DFT results

With r2SCAN meta-GGA, we obtain for HgTe [P63/mmc] (on the lattice of PbTe) an average nearest-neighbor distance of 3.288 angstrom and a Hg-site bond length averaged over the 6 nearest neighbours of 3.288 angstrom.
Calculations on hexagonal InCuZr [P63mc] (lattice parameters set to ZrAuIn values) with r2SCAN meta-GGA yield an average nearest-neighbor distance of 2.784 angstrom and a Cu-site bond length averaged over the 7 nearest neighbours of 2.804 angstrom.